[r²SCAN+rVV10] GdBi3O4Br4 (P4mm): net spin moment = 0.0 Bohr magnetons per atom
[DFT-r2SCAN] CaCu3Ga2Ru2O12 (Pn-3, No. 201): net spin moment = 0.1 Bohr magnetons per atom
[DFT-r2SCAN] Ti4NiBi2 (I4/mcm, No. 140): net spin moment = 0.0 Bohr magnetons per atom
[DFT-r2SCAN] Zr5Co2Bi (I4/mcm, No. 140): net spin moment = 0.0 Bohr magnetons per atom
[DFT-r2SCAN] V3CoIr6 (P21/m, No. 11): net spin moment = 0.0 Bohr magnetons per atom
[r²SCAN+U+rVV10] C22H34CoN2O20Zn (P-1, No. 2): net spin moment = 0.0 Bohr magnetons per atom
[DFT-r2SCAN] ScMn6As4 (P-6m2, No. 187): net spin moment = 0.1 Bohr magnetons per atom
[DFT-r2SCAN] InV6Se8 (P-1, No. 2): net spin moment = 0.0 Bohr magnetons per atom
[r²SCAN+U] Mn2Ti2O7 (C2/m, No. 12): net spin moment = 0.7 Bohr magnetons per atom
[r²SCAN+rVV10] FrPu2Cl6 (C2/m, No. 12): net spin moment = 1.2 Bohr magnetons per atom
[r²SCAN+rVV10] C4H12Br4CuN2 (C2/c, No. 15): net spin moment = 0.0 Bohr magnetons per atom
[DFT-r2SCAN] Ba2FeIr3O12 (R-3m, No. 166): net spin moment = 0.1 Bohr magnetons per atom
[r²SCAN+rVV10] KAg2NpBr8 (P-1, No. 2): net spin moment = 0.0 Bohr magnetons per atom
[r²SCAN+rVV10] Tl3Pu2VSe6 (C2/m, No. 12): net spin moment = 1.0 Bohr magnetons per atom
[DFT-r2SCAN] Sc2Fe6Ge3 (P-62m, No. 189): net spin moment = 0.0 Bohr magnetons per atom
[DFT-r2SCAN] V2Cr3 (I4/mmm): net spin moment = 0.0 Bohr magnetons per atom
[r²SCAN+U+rVV10] NaAgMoBr6 (P-31c, No. 163): net spin moment = 0.2 Bohr magnetons per atom
[r²SCAN+U] AgCu3F9 (P21, No. 4): net spin moment = 0.0 Bohr magnetons per atom
[DFT-r2SCAN] CrMnB (C2/m, No. 12): net spin moment = 0.0 Bohr magnetons per atom
[DFT-r2SCAN] Sr5O(AsO4)3 (P63/m, No. 176): net spin moment = 0.0 Bohr magnetons per atom
[DFT-r2SCAN] YSc3Ga2 (Pmc21, No. 26): net spin moment = 0.4 Bohr magnetons per atom
[r²SCAN+rVV10] AgCuCl4 (C2/c, No. 15): net spin moment = 0.0 Bohr magnetons per atom
[DFT-r2SCAN] EuRhSiN (P4/nmm, No. 129): net spin moment = 0.0 Bohr magnetons per atom
[r²SCAN+U] Rb3UF8 (I4/mmm, No. 139): net spin moment = 0.1 Bohr magnetons per atom
[DFT-r2SCAN] V2MnIr (F-43m, No. 216): net spin moment = 0.5 Bohr magnetons per atom
[r²SCAN+rVV10] Ag2Cu(SeO3)2 (C2/m, No. 12): net spin moment = 0.0 Bohr magnetons per atom
[r²SCAN+rVV10] Ce2PI2 (P-3m1, No. 164): net spin moment = 0.4 Bohr magnetons per atom
[r²SCAN+U] Rb2Co(SO4)2·6H2O Tutton's salt: net spin moment = 0.1 Bohr magnetons per atom
[DFT-r2SCAN] Pd3Pt12Cu (P4/mmm, No. 123): net spin moment = 0.1 Bohr magnetons per atom
[r²SCAN+U] Tl3CdMn2F9 (P-3m1, No. 164): net spin moment = 0.0 Bohr magnetons per atom
[DFT-r2SCAN] MnFe2Ir5 (Pbam, No. 55): net spin moment = 0.0 Bohr magnetons per atom
[r²SCAN+U] Fr2PuBr6 (Fm-3m): net spin moment = 0.0 Bohr magnetons per atom